Task: estimate the DFT-LDA result for wurtzite BeO with Mg on 4.17% of the cation sites (stress-free, one quasi-random Be46Mg2O48 cell, lowest unconstrained path found for polarization reversal in 48 formula units) (remark: not checked against measurements).
Answer: switching barrier E_b 56.6 meV per formula unit

Q: What does r2SCAN+rVV10 give for wurtzite AlN co-doped with Ga (16.7% of cation sites) and La (16.7% of cation sites) (zero external stress, single Al₃₂Ga₈La₈N₄₈ SQS cell, concerted ferroelectric switching via layered hexagonal geometry) (remark: not checked against measurements)?
A: The switching barrier E_b is 344.1 meV per formula unit, the energy of the switched state relative to the initial state, with the dopant sites unchanged is 6.3 meV per formula unit and the half the switched polarization along c is 121.7 μC/cm².

Q: What does HSE06 on r2SCAN+rVV10 geometries give for wurtzite GaN co-doped with Mg (16.7% of cation sites) and Hf (16.7% of cation sites) ((0001) film under -2% biaxial strain, one quasirandom Ga₃₂Mg₈Hf₈N₄₈ supercell, lowest of the unconstrained polarization-reversal paths found, 48 f.u. reversed) (remark: not checked against measurements)?
A: The switching barrier E_b is 78.1 meV per formula unit.

Task: estimate the r2SCAN meta-GGA result for Pca2₁ Hf₀.₅Zr₀.₅O₂ with 6.25% Ho on cation sites, compensated by vacancies on 1.56% of O sites (σ = 0, one Hf₁₅Zr₁₅Ho₂O₆₃ SQS supercell, coherent polarization reversal with polar/spacer layer exchange) (remark: not checked against measurements).
Answer: switching barrier E_b 48.2 meV per formula unit, energy of the switched state relative to the initial state, with the dopant sites unchanged 15.6 meV per formula unit and half the switched polarization along c 46.8 μC/cm²

Task: estimate the r2SCAN+rVV10 result for wurtzite AlN co-doped with Ca (16.7% of cation sites) and Ti (16.7% of cation sites) ((0001) epitaxial film, biaxial strain of +1%, alloy modelled by one Al₃₂Ca₈Ti₈N₄₈ SQS, spatially uniform P reversal passing through hexagonal BN-like layers) (remark: not checked against measurements).
Answer: switching barrier E_b 271.3 meV per formula unit, energy of the switched state relative to the initial state, with the dopant sites unchanged -5.2 meV per formula unit and half the switched polarization along c 113.7 μC/cm²

Q: What does DFT-LDA give for wurtzite GaN co-doped with Li (4.17% of cation sites) and P (4.17% of cation sites) (0 GPa, one Ga₄₄Li₂P₂N₄₈ quasirandom supercell, lowest of the unconstrained ferroelectric switching paths found, 48 formula units) (remark: not checked against measurements)?
A: The switching barrier E_b is 116.6 meV per formula unit.

Q: What does r2SCAN meta-GGA give for wurtzite AlN co-doped with Ca (25% of cation sites) and Ge (25% of cation sites) (0 GPa, one Al₂₄Ca₁₂Ge₁₂N₄₈ quasirandom supercell, lowest of the unconstrained ferroelectric switching paths found, 48 formula units) (remark: not checked against measurements)?
A: The switching barrier E_b is 41.6 meV per formula unit.

Q: What does r2SCAN+rVV10 give for polar orthorhombic (Pca21) HfO₂ with Ca on 3.12% of the cation sites and Ta on 6.25% of the cation sites (σ = 0, one Hf₂₉Ta₂CaO₆₄ SQS supercell, coherent polarization reversal with polar/spacer layer exchange) (remark: not checked against measurements; another path to the same state is lower)?
A: The switching barrier E_b is 83.0 meV per formula unit.